Computed values

Within HSE06, CaLaMgO6Ta (Pc, #7) is found to have a calculated least direct gap of 5.90 eV and a calculated band gap with spin-orbit coupling of 5.83 eV.